Simulation summary

Q: What does HSE06 give for monoclinic Pb6Zr3Ti3O17Cl in Cm, No. 8 (remark: doubtful)?
A: The largest spin moment on one atom is 0.001 μB.

Task: estimate the HSE06 result for a neutral vacancy on the Hf sublattice in a sheet of hafnium disulfide (HfS2) (36-atom host supercell).
Answer: largest spin moment on one atom 0.361 μB

Q: What does PBE give for the (110) face of cubic VNiSi in F-43m, No. 216 (3.8 Å thick layer)?
A: The largest spin moment on one atom is 1.100 μB.

Q: What does LDA give for an ultrathin sheet of CdCl2-type nickel iodide (layer count 1) (remark: not the ground state)?
A: The largest spin moment on one atom is 1.165 μB.

Q: What does LDA give for an ultrathin sheet of cobalt(II) bromide (CoBr2)?
A: The largest spin moment on one atom is 2.359 μB.

Task: estimate the PBEsol result for a neutral vacancy on the Ti sublattice (site 1 of 2) in monoclinic Ba2SrTi3O9 in Pm, No. 6 (30-atom host supercell).
Answer: largest spin moment on one atom 0.504 μB

Q: What does PBEsol give for monoclinic CoZn3O4 in Pm, No. 6?
A: The largest spin moment on one atom is 2.216 μB.

Q: What does PBE give for tetragonal Ni6GaSi in P4/mmm, No. 123?
A: The largest spin moment on one atom is 0.155 μB.

Task: estimate the PBE result for the (100) face of orthorhombic perovskite calcium manganite (5.4 Å thick layer) (remark: not the ground state).
Answer: largest spin moment on one atom 2.224 μB

Q: What does PBEsol give for a Ni dopant on a Fe site in iron triantimonide skutterudite (1 out of 8)?
A: The largest spin moment on one atom is 0.860 μB.

Task: estimate the WC result for the (100) surface of MnVO4 in Pmn21 (5.7 Å film).
Answer: largest spin moment on one atom 3.732 μB

Task: estimate the PBE result for cubic perovskite barium ruthenate in Pm-3m, No. 221 (remark: doubtful).
Answer: largest spin moment on one atom 0.976 μB